Computed values

formula  space group  functional  remark  E above hull [meV atom⁻¹]  D_calc [g/cm^3]  net moment of the non-4f electrons [μB per formula unit]  formation energy with SOC [eV atom⁻¹]
monoclinic Ba3Er2Cu2PtO10  C2/m  r²SCAN+U  4f levels left out  0.0  7.99  0.00  -2.516